Crystal	Symmetry	Method	Calculated energy gap [eV]
Ca₅P₃	Pnma	HSE06	0.90